WRu2 (C2/c), Hf substituting for W, 1 in 16 by PBEsol → density of states within about 0.4 eV of the Fermi level 0.803 states/eV per atom
AuSn5Sb4 (I4/mmm) by HSE06 (remark: doubtful: it includes the strain energy of another functional's geometry) → formation energy 0.0 eV per atom
Pd25Ge9 (P-3), Sn substituting for Ge (8-fold site), 1 in 9 by OFR2 → density of states within about 0.4 eV of the Fermi level 0.439 states/eV per atom
orthorhombic CaBa2F6 (Immm), (010) facet, d_slab = 8.9 Å by HISS (remark: doubtful: it includes the strain energy of another functional's geometry) → surface energy 1.3 J/m²
tetragonal Ir2Ta2La (I4/mmm), Ni_{Ir}, Ni doping level: 10% by PBEsol → density of states within about 0.4 eV of the Fermi level 0.686 states/eV per atom
Ba4CaAg (P4/mmm), (110) surface, 8.7 Å film by r²SCAN+SOC → density of states within about 0.2 eV of the Fermi level 1.384 states/eV per atom
Ca2Rh3CuSb4 (C222), Hf substituting for Ca, 1 in 6 by r²SCAN+SOC → density of states within about 0.4 eV of the Fermi level 0.490 states/eV per atom
tetragonal AgLuTe2 (P-42_1m), (101) facet, d_slab = 7.7 Å by HSEsol → calculated smallest direct gap 2.135 eV
rhombohedral Ni2PdSi4 (R-3m) by PBEsol → lowest optical phonon at the zone centre (negative if imaginary) 84.71 cm⁻¹
HfPtSi (Pnma), Sn substituting for Pt, 1 in 8 by r2SCAN → substitution energy 4.2 eV
RhBiBr6, nanosheet by HSE03 → calculated widest gap near the Fermi level 2.576 eV, calculated gap between filled and empty levels 2.576 eV
monoclinic SnK2RbSb3 (Cm), (010) facet, d_slab = 4.3 Å by HISS+SOC → calculated band gap 0.6 eV
triclinic ordered Sn0.5Ge0.5S0.25Se1.75 (P1), In_{Ge} (next to 6 Se), 1 of 4 replaced by r²SCAN+D3(BJ) → substitution energy -0.5 eV
tetragonal Zr2ScMgC (P4/mmm), Mn_{Mg}, 1 of 8 replaced by PBEsol → substitution energy 1.0 eV
L12 Ir3V, Mn_{Ir}, 1 of 24 replaced by TM (remark: doubtful: it includes the strain energy of another functional's geometry) → substitution energy 0.3 eV
D022 Pd3V by r2SCAN (remark: not the ground state) → density of states within about 0.2 eV of the Fermi level 0.746 states/eV per atom, mean Fermi velocity 3.426 10⁵ m/s, spin polarisation near the Fermi level 47.70 %, largest spin moment on one atom 1.185 μB
rhombohedral RuLa2Si (R3m), (11-20) facet, d_slab = 6.3 Å by PBEsol → density of states within about 0.2 eV of the Fermi level 0.992 states/eV per atom
tetragonal Cu2V (I4/mmm) by PBEsol → bulk modulus 181 GPa
hexagonal AuEuAs (P6_3/mmc), (11-20) facet, d_slab = 8.8 Å by HISS → largest spin moment on one atom 6.962 μB
RbBS3 (P21/c), (001) surface, 5.6 Å film by r²SCAN+D3(BJ) → surface energy 0.4 J/m²
tetragonal Sn3GaAg12 (P4/mmm), Ag_{Sn}^0 (site 1 of 2), 32-atom simulation cell by r2SCAN → mean outward shift of the defect site's first shell of neighbours -0.032 Å, largest shift of a host atom 0.055 Å
orthorhombic ordered In0.5Ga0.5P0.5Sb0.5 (Pmm2), (100) facet, d_slab = 18.9 Å by r2SCAN → electron affinity 4.1 eV
Ir4P3N5 (P1) by SevenNet-l3i5 (machine-learned potential) → bulk modulus 157 GPa
Zr8Ge2C3N3 (P-3m1), neutral C-on-N antisite (site 2 of 2), 48-atom cell by r²SCAN-L → density of states within about 0.4 eV of the Fermi level 0.298 states/eV per atom